| Compound | Space group | System | Method | Remark | Formation energy [eV] |
|---|---|---|---|---|---|
| AlFO4Se | P-1, no. 2 | neutral F self-interstitial (F(i)), relative to the pure elements, supercell of 28 atoms | WC | doubtful: it includes the strain energy of another functional's geometry | 0.92 |